Simulation summary

[HSE03] La2Au (No. 62), (0 0 1) face, film thickness 18.8 Å (remark: doubtful: it includes the strain energy of another functional's geometry): surface energy σ = 0.81 J/m^2